Task: estimate the r2SCAN+rVV10 result for neutral lanthanum on the aluminum site (LaAl) in La2Ru2Al [Immm] (cell size N_atoms = 35).
Answer: D(E) averaged from about 0.4 eV below to about 0.4 eV above E_F 0.611 states/eV per atom

Task: estimate the r2SCAN+SOC result for MgHfZn11 [P-1].
Answer: D(E) averaged from about 0.4 eV below to about 0.4 eV above E_F 0.213 states/eV per atom

Task: estimate the PBEsol result for a neutral interstitial hydrogen atom (H_i) in Hf4Nb2Al3C3 [C2/c] (cell size N_atoms = 24).
Answer: D(E) averaged from about 0.4 eV below to about 0.4 eV above E_F 0.306 states/eV per atom

Q: What does PBEsol give for Mo3Ir2Ni [Amm2]?
A: The D(E) averaged from about 0.4 eV below to about 0.4 eV above E_F is 0.829 states/eV per atom.